| crystal | space group | system | theory | result |
|---|---|---|---|---|
| Ge₃Li₃Lu₂Pt₃Sc | Imm2, No. 44 | - | DFT (PBEsol) | lowest optical phonon at the zone centre (negative if imaginary) 60.38 cm⁻¹ |
| AuNaPbSe₂ | P2/c, No. 13 | - | DFT (PBEsol) | hole mass (harmonic mean over directions) 0.461 m_e; shear modulus (Hill average) 11.65 GPa; Young's modulus (Hill average) 30.86 GPa; Poisson's ratio (Hill average) 0.325; longitudinal speed of sound in a polycrystal 2.484 km/s |
| MoRuZr | I4mm, No. 107 | - | DFT (PBEsol) | phonon-limited resistivity at 300 K 37.5 μΩ cm |
| Sr2SSe | R-3m | - | PET-OMAD-S (machine-learned potential) | bulk modulus 49 GPa |
| Ag₂InLaO₄ | P-3m1, No. 164 | - | SevenNet-0 (machine-learned potential) | shear modulus (Hill average) 16.15 GPa; Young's modulus (Hill average) 45.52 GPa; elastic constant C11 109.7 GPa; elastic constant C12 57.84 GPa; elastic constant C13 64.09 GPa; elastic constant C33 185.6 GPa |
| AuPS₂ | Pm, No. 6 | +2% biaxial strain parallel to (100), zero out-of-plane strain | DD-r²SCANH | theoretical band gap 1.70 eV |
| Ga₃Hf₂Ni | R-3m, No. 166 | - | PET-OMat-S (machine-learned potential) | shear modulus (Hill average) 77.99 GPa; Young's modulus (Hill average) 195.1 GPa; elastic constant C11 224.7 GPa; elastic constant C12 77.03 GPa; elastic constant C13 78.70 GPa; elastic constant C33 258.1 GPa |
| GaNbNi₄ | C2/m, No. 12 | - | SevenNet-0 (machine-learned potential) | volume 12.4 Å³/atom |
| AlKSe₂ | I4/mcm, No. 140 | - | HSE06 hybrid DFT | theoretical band gap 4.00 eV |
| CaInGaTe2S2 | P1 | - | PBE0 | theoretical smallest direct gap 3.576 eV |
| ordered GaP₀.₈Sb₀.₂ | R3m, No. 160 | - | DFT (PBEsol) | energy of formation -0.30 eV/atom |
| Sn2GePb5 | Cmm2 | +3% biaxial strain in the (001) plane, other dimensions held | HSE03 | density of states within about 0.2 eV of the Fermi level 0.191 states/eV per atom; energy relative to the unstrained cell 14.90 meV/atom; mean in-plane stress, positive in tension 1.959 GPa |
| RuSi | Cmcm, No. 63 | lattice fixed to that of PtSi | WC | density of states within about 0.2 eV of the Fermi level 0.948 states/eV per atom; mean Fermi velocity 3.715 10⁵ m/s |
| Ni₂PSiY | I4mm, No. 107 | - | PBEsol+DMFT | largest lasting moment of a d shell in the paramagnet 0.035 μB; largest instantaneous moment of a d shell 0.972 μB; mass enhancement of the quasiparticles 1.151 |
| Mo2BP | P63/mmc | - | PET-OMAD-S (machine-learned potential) | energy of formation -0.46 eV/atom |
| PdNi3Si2 | P4mm | - | DFT (PBEsol) | energy of formation -0.62 eV/atom |